{"formula": "lanthanum zinc oxide (La2ZnO4)", "sg": "P4_2/ncm, tetragonal", "xc": "DFT-HSE06", "theoretical energy gap [eV]": 3.26}